| formula | case | method | remark | result |
|---|---|---|---|---|
| Y-substituted polar orthorhombic HfO2 with Y on 6.25% of cation sites and 1.56% of the O sites vacant to compensate it | (111) film at -3% biaxial strain, one quasi-random Hf30Y2O63 cell, single domain, axis 1 the long one and 3 along the polarization as counted from fluorite | LDA | not checked against measurements | piezoelectric constant e33 -2.21 C/m²; piezoelectric constant e31 -0.53 C/m²; piezoelectric constant e32 -1.61 C/m²; piezoelectric constant e15 0.04 C/m²; piezoelectric constant e24 0.86 C/m² |
| HfO2:Zr in the polar orthorhombic phase at 75% cation substitution, the dopants filling adjacent (010) cation planes in turn | stress-free, Zr24Hf8O64 cell, single domain, axis 1 the long one and 3 along the polarization as counted from fluorite | LDA | not checked against measurements | piezoelectric constant e33 -1.71 C/m²; piezoelectric constant e31 -1.23 C/m²; piezoelectric constant e32 -1.62 C/m²; piezoelectric constant e15 -0.18 C/m²; piezoelectric constant e24 0.76 C/m² |
| hafnium-doped wurtzite GaN (6.25% of the cation sites) with 2.08% compensating cation vacancies | stress-free, one quasi-random Ga44Hf3N48 cell, single domain | LDA | not checked against measurements | piezoelectric constant e33 0.95 C/m²; piezoelectric constant e31 -0.42 C/m²; piezoelectric constant e15 -0.31 C/m²; piezoelectric constant e31,f of a clamped film -0.69 C/m² |
| wurtzite ZnO with Sr on 16.7% of the cation sites | stress-free, one quasi-random Zn40Sr8O48 cell, single domain | r2SCAN+rVV10 | not checked against measurements | piezoelectric constant e33 1.35 C/m²; piezoelectric constant e31 -0.66 C/m²; piezoelectric constant e15 -0.51 C/m²; piezoelectric constant e31,f of a clamped film -1.49 C/m² |
| polar orthorhombic (Pca21) HfO2 with Sc on 9.38% of the cation sites and P on 9.38% of the cation sites | stress-free, one quasi-random Hf26Sc3P3O64 cell, single domain, axis 1 the long one and 3 along the polarization as counted from fluorite | LDA | not checked against measurements; functionals disagree widely | piezoelectric constant e33 -0.43 C/m² |
| wurtzite Al0.67Sc0.33N co-doped with Ca (4.17% of cation sites) and Ti (4.17% of cation sites) | stress-free, one quasi-random Al28Sc16Ti2Ca2N48 cell, single domain | r2SCAN+rVV10 | not checked against measurements | piezoelectric constant e33 2.59 C/m²; piezoelectric constant e31 -0.68 C/m²; piezoelectric constant e15 -0.25 C/m²; piezoelectric constant e31,f of a clamped film -2.49 C/m² |
| Co-substituted polar orthorhombic Hf0.5Zr0.5O2 with Co on 6.25% of cation sites and 3.12% of the O sites vacant to compensate it | stress-free, one quasi-random Hf15Zr15Co2O62 cell, single domain, axis 1 the long one and 3 along the polarization as counted from fluorite | r2SCAN | not checked against measurements | piezoelectric constant e33 -0.79 C/m²; piezoelectric constant e31 -0.99 C/m²; piezoelectric constant e32 -1.20 C/m²; piezoelectric constant e15 -0.02 C/m²; piezoelectric constant e24 0.61 C/m² |
| Pca21-phase HfO2 with Ce on 6.25% of cation sites, the Ce dopants taking adjacent cation planes normal to the polar phase's c axis in succession | stress-free, Hf30Ce2O64 cell, single domain, axis 1 the long one and 3 along the polarization as counted from fluorite | PBEsol | not checked against measurements | piezoelectric constant e33 -1.45 C/m²; piezoelectric constant e31 -1.53 C/m²; piezoelectric constant e32 -1.46 C/m²; piezoelectric constant e15 -0.19 C/m²; piezoelectric constant e24 0.68 C/m² |